First-principles data

Task: estimate the PBEsol result for an aluminum-for-germanium substitution (AlGe) (site 2 of 6) in ordered Sn0.3Ge0.6Si0.1 [#8] (1 of 18 replaced).
Answer: substitution energy 0.2 eV

Q: What does r2SCAN+rVV10+SOC give for a copper-for-silver substitution (CuAg) (site 1 of 3) in Pd2Ag5 [#12] (1 of 20 replaced) (remark: doubtful: it includes the strain energy of another functional's geometry)?
A: The substitution energy is 0.3 eV.

Task: estimate the HSE06 result for a sulfur-for-selenium substitution (SSe) (site 2 of 3) in SrPSe3 [#14] (1 of 24 replaced).
Answer: substitution energy -0.2 eV

Q: What does PBEsol give for Si substituting for As (site 1 of 3) in Mo4As3P [Pm] (1 in 12)?
A: The substitution energy is -0.2 eV.

Q: What does HSE06 give for a lithium-for-zinc substitution (LiZn) (site 2 of 3) in ordered Cd0.5Zn0.5S0.5Se0.5 [#25] (1 of 6 replaced)?
A: The substitution energy is 0.9 eV.

Q: What does HSE06 give for Al substituting for Sn (site 2 of 2) in SnSi3 [P3m1] (1 in 8)?
A: The substitution energy is 0.0 eV.

Q: What does r2SCAN-L give for I substituting for Te in Sb3Te2 [R-3m] (1 in 26) (remark: doubtful: it includes the strain energy of another functional's geometry)?
A: The substitution energy is -0.8 eV.

Task: estimate the PET-OMat-S (machine-learned potential) result for Rb substituting for K (next to 2 K and 7 Sb) in KSb [P21/c] (1 in 16).
Answer: substitution energy 0.0 eV

Q: What does r2SCAN+rVV10 give for Sb substituting for Hg (next to 1 Se and 3 Te) in Cd4Hg2Se3Te3 [P3m1] (1 in 6) (remark: doubtful: it includes the strain energy of another functional's geometry)?
A: The substitution energy is 1.8 eV.

Task: estimate the r2SCAN result for a cobalt-for-aluminum substitution (CoAl) in CaTi2O4-type magnesium aluminum oxide (1 of 20 replaced).
Answer: substitution energy 5.6 eV

Task: estimate the MACE-MPA-0 (machine-learned potential) result for a gallium-for-zinc substitution (GaZn) in AgCuZnGeTe4 [#82] (1 of 5 replaced).
Answer: substitution energy 0.2 eV

Q: What does PBEsol give for an indium-for-aluminum substitution (InAl) in Mg3GaAlN4 [#9] (1 of 4 replaced)?
A: The substitution energy is 3.7 eV.